Computed values

According to HISS, a near-interface Si dangling bond with three Si back-bonds at SiO2/Si(001) (0.8 Å into the Si from interface 2) (remark: one site in one model; shallow levels aren't counted) has a thermodynamically stable charge state with the Fermi level at the Si valence band maximum of 0.00 e and a stable charge state at the Si CBM of -1 e.